DFT results

r2SCAN + T-matrix and Boltzmann transport gives Fe on Ga's site in ZnInGaO4 in R3m (ordered model, charge +1, 4 unpaired electrons, no free-carrier scattering, 1e20 defects/cm³, 300 K, relaxation-time approximation) (remark: this method missed its lab check on dopants that give free carriers; the defect's scattering is probably a little low; leaves out scattering by the defect's spin or reorientation; the change in the bonds probably reaches beyond the atoms calculated; the real, disordered material conducts heat much less well) a phonon mean free path (below which 50% of the heat is carried) of 170 nm.